tetragonal CaMgInZn3 [#139] | DFT-LDA | mean atomic volume 19.2 Å³/atom
tetragonal HfTiAg [#129] | DFT (PBEsol) | lowest optical phonon frequency at Γ (imaginary shown as negative) 74.75 cm^-1
CuPt7Ge2 [Cm] | DFT (r2SCAN) | density ρ 16.52 g cm⁻³ | mean NN distance 2.497 Å | a-axis length 7.924 Å | lattice parameter b 7.755 Å | unit-cell parameter c 5.513 Å | angle β between the conventional lattice vectors a and c 110.9 deg
tetragonal ScAu4Zn3 [#123] | hybrid DFT (HSE06) | mean density of states in a window of roughly ±0.2 eV centred on E_F 0.288 states/eV per atom
tetragonal Nb2Ag [#140] | DFT (PBEsol) (remark: without LO-TO splitting) | highest-frequency Γ mode without LO–TO splitting 294 cm^-1
cubic KSrSb [#216] | DFT-LDA | enthalpy of formation -0.77 eV per atom
AgTi2As3 [P-4m2] | hybrid DFT (HSE06) | theoretical band gap 0.00 eV
Mg2LaYNi4Ga4 [C2/m] | PET-OMat-S (machine-learned potential) | mean atomic volume 17.5 Å³/atom